DFT results

With r2SCAN, we obtain for a Zn atom (bonded to 3 O; to 4 O without the defect; 3.36 Å from the defect) at interstitial H (charge -1; as a hydroxyl; nearest metals Ga at 2.4 Å, Zn at 2.6 Å, In at 2.8 Å, Zn at 3.3 Å and Zn at 3.4 Å) in low-density a-InGaZnO4 (ρ = 4.75 g/cm³) (remark: not checked against measurements; a learned potential made the glass; metals trap two of the electrons, and in HSE06 such forms are almost never as stable as charge +1; includes a lasting rearrangement of the glass; without the cell's charged background, about 0.2 eV higher per unit of positive charge; with the core hole its sign may differ) an initial-state ΔBE(Zn 1s) vs. the Zn mean in the defect-free film of 0.28 eV and an initial-state chemical shift of the Zn 1s XPS binding energy from the same atom's defect-free value of 0.79 eV.
With CCSD(T)//ωB97X-D3(BJ), we obtain for the gas-phase dissociative electron attachment e⁻ + LiF → Li + F⁻ (remark: not checked against measurements) a thermochemical threshold Eth(0 K) of 2.56 eV.